formula; symmetry; method; remark; formation energy [eV/atom]
In5CuCo4; P4/mmm; r²SCAN; doubtful; 0.14
Ta2Lu3N5O2; I4/mmm; SCAN; doubtful: it includes the strain energy of another functional's geometry; -1.92